| crystal | symmetry | method | offset of the lowest direct gap above the band gap calculated with DD-RSH-CAM [eV] |
|---|---|---|---|
| orthorhombic Ba₂ZnSe₃ | Pnma, No. 62 | DD-RSH-CAM with spin-orbit coupling | 0.00 |
| In3GaO6 | R-3 | DD-RSH-CAM with spin-orbit coupling | 0.09 |
| orthorhombic Rb₂CdO₂ | Pbcn, No. 60 | DD-RSH-CAM with spin-orbit coupling | 0.02 |
| monoclinic NaYP₂O₇ | P2₁, No. 4 | DD-RSH-CAM with spin-orbit coupling | 0.02 |
| Mg2CdS3 | Cmc21 | DD-RSH-CAM with spin-orbit coupling | 0.00 |
| trigonal K₂SO₃ | P3̄m1, No. 164 | DD-RSH-CAM | 0.13 |
| PbSb2O6-type CaSb2O6 | P-31m | DD-RSH-CAM with spin-orbit coupling | 0.26 |
| ZnO | F-43m | DD-RSH-CAM with spin-orbit coupling | 0.00 |